Calculated properties

| formula | symmetry | case | functional | remark | result | measured |
|---|---|---|---|---|---|---|
| rock-salt CHf | Fm-3m | under uniaxial strain of +1% in the [110] direction | DFT-PBEsol | - | theoretical energy band gap 0.00 eV | - |
| orthorhombic C3NbTaTi | Imm2 | - | DFT-PBEsol | doubtful: it relaxed to a cell whose proportions differ from the given one's by over 8% | N(E) within ~0.4 eV of E_F 0.315 states/eV per atom | - |
| orthorhombic Mn3Nb2Ru3TaTi3 | Cmm2 | - | AM05 | doubtful: it includes the strain energy of another functional's geometry | E_mix (ref. TiNbMnRu and TiTaMnRu, both P4mm) 0.495 meV/atom | - |
| tetragonal LaSiZn3 | I4mm | - | DFT-HSE06 | - | theoretical energy band gap 0.00 eV | - |
| rhombohedral BaF6Sn | R-3m | under uniaxial strain of -1% in the [11-20] direction | DFT-r2SCAN | - | theoretical E_g (direct) 6.114 eV | - |
| trigonal In2S3Y | P-3m1 | - | DFT-HSE06 | - | N(E) within ~0.2 eV of E_F 0.344 states/eV per atom; Voigt–Reuss–Hill shear modulus 19.39 GPa; Young's modulus E in the Hill approximation 51.26 GPa; elastic constant C11 78.23 GPa; elastic constant C12 28.88 GPa; elastic constant C13 34.22 GPa | - |
| monoclinic ordered In0.5Ga0.5S0.25Se0.75 | Pm | - | HSE06+D3(BJ) | - | lowest zone-centre optic mode frequency (negative when imaginary) 49.77 1/cm | - |
| orthorhombic F3Sb | Cmcm | - | r²SCANh | - | theoretical E_g (direct) 5.050 eV | - |
| NaRuF6 | R-3 | -1% biaxial strain in the (0001) plane | DFT-HSE06 | doubtful: it relaxed to a cell whose proportions differ from the given one's by over 8% | net magnetization 0.38 μ_B/atom | - |
| wurtzite BeO | P63mc | +2% biaxial strain in the (10-10) plane | DFT-PBEsol | - | lowest zone-centre optic mode frequency (negative when imaginary) 315.6 1/cm; average lattice thermal conductivity at 300 K 290.8 W/(m·K); 300 K lattice thermal conductivity (LTC) transverse to the c axis 297.9 W/(m·K); c-axis κ_lat at 300 K 276.6 W/(m·K); lattice thermal conductivity (κ_xx + κ_yy + κ_zz)/3 at 300 K with one isotope per element 296.9 W/(m·K) | unstrained BeO (P63mc): thermal conductivity 272 W/(m K) (300 K, 99.5% BeO), thermal conductivity 272 W/(m K) (ceramic, 300 K, 2% porosity); unstrained BeO (bromellite, P63mc): thermal conductivity 370 W/(m K) (in the basal plane) |
| orthorhombic CoIrW2 | Pmmm | - | DFT-r2SCAN | - | density 18.39 g/cc; average nearest-neighbor distance 2.642 Å; lattice parameter a 2.721 Å; lattice constant b 3.814 Å; unit cell dimension c 5.385 Å; mean distance between the cobalt site and the 12 closest atoms 2.688 Å | - |
| orthorhombic C4Si3W | Amm2 | - | DFT-PBEsol | - | N(E) within ~0.2 eV of E_F 0.426 states/eV per atom; Voigt–Reuss–Hill shear modulus 106.4 GPa; Young's modulus E in the Hill approximation 274.2 GPa; ν (Hill average) 0.289; polycrystalline P-wave velocity 7.778 km/s; transverse sound velocity v_t of the polycrystalline aggregate 4.239 km/s | - |
| W3IrPt2 | P4/mmm | - | PET-OMat-S (machine-learned potential) | - | bulk modulus B 292 GPa | - |
| tetragonal AlMoNbRh | P4mm | - | PET-MAD-S 1.6 (machine-learned potential) | without LO-TO splitting | highest Γ-point phonon frequency 320 1/cm | - |
| cubic AgCu3Sc4 | Im-3m | - | DFT-PBEsol | - | E_f -0.25 eV/atom | - |
| tetragonal Co3Cu | I4/mmm | - | EAM (force field) | - | V/N 11.3 Å^3/atom | - |